{"formula": "TiTaAl₆", "sg": "P4/mmm", "xc": "DFT (PBE)", "average DOS within approximately ±0.2 eV of the Fermi level [states/eV per atom]": 0.282}
{"formula": "MoN", "sg": "P63/mmc", "xc": "vdW-DF2", "average DOS within approximately ±0.2 eV of the Fermi level [states/eV per atom]": 0.458}
{"formula": "CaHg₂Sb₂", "sg": "I4/mmm", "xc": "PBE+D3(BJ)", "average DOS within approximately ±0.2 eV of the Fermi level [states/eV per atom]": 0.441}
{"formula": "CoFe", "sg": "P3m1", "experimental value": "CoFe (Pm-3m): ordered moment 2.8 μB (for Fe, ordered alloy, approximate, neutron diffraction and magnetization)", "xc": "DFT (PBEsol)", "average DOS within approximately ±0.2 eV of the Fermi level [states/eV per atom]": 1.362, "spin polarisation near the Fermi level [%]": -4.21, "maximum local spin moment [μB]": 2.221}
{"formula": "Ti₂MoWCN", "sg": "Imm2", "case": "biaxially strained by +1.5% in the (001) plane, cell otherwise fixed", "xc": "DFT (LDA)", "average DOS within approximately ±0.2 eV of the Fermi level [states/eV per atom]": 0.849}
{"formula": "Ag₃Cu₃Al₂", "sg": "Pm", "xc": "DFT (PBE)", "average DOS within approximately ±0.2 eV of the Fermi level [states/eV per atom]": 0.267}
{"formula": "α-Sn", "sg": "Fd-3m", "case": "-0.5% biaxial strain in the (111) plane", "xc": "DFT (r2SCAN)", "average DOS within approximately ±0.2 eV of the Fermi level [states/eV per atom]": 0.018}
{"formula": "TaPtSe2Te2", "sg": "Pm", "xc": "r²SCAN+D3(BJ)", "average DOS within approximately ±0.2 eV of the Fermi level [states/eV per atom]": 0.543}
{"formula": "NiCu2Al2", "sg": "R3m", "case": "on the lattice of AgCu2Al2", "xc": "DFT (PBEsol)", "average DOS within approximately ±0.2 eV of the Fermi level [states/eV per atom]": 0.513, "intraband plasma frequency ωp (isotropic average) [eV]": 5.595, "in-plane Drude plasma frequency [eV]": 5.681, "free-carrier plasma energy in the c direction [eV]": 5.418, "orientation-averaged ρλ product [10⁻¹⁶ Ω m²]": 9.900, "ρλ figure of merit for basal-plane transport [10⁻¹⁶ Ω m²]": 8.877}
{"formula": "HfZr₃C₄", "sg": "P4/mmm", "case": "+1% (001) biaxial strain", "xc": "DFT (PBE)", "average DOS within approximately ±0.2 eV of the Fermi level [states/eV per atom]": 0.147}
{"formula": "Pb₅C₄Ge", "sg": "P3m1", "case": "at a pressure of 2 GPa", "xc": "r²SCAN+D3(BJ)", "average DOS within approximately ±0.2 eV of the Fermi level [states/eV per atom]": 0.218}
{"formula": "FeNiB₂", "sg": "Pmn2₁", "case": "+1% (001) biaxial strain", "xc": "DFT (LDA)", "remark": "doubtful", "average DOS within approximately ±0.2 eV of the Fermi level [states/eV per atom]": 0.281}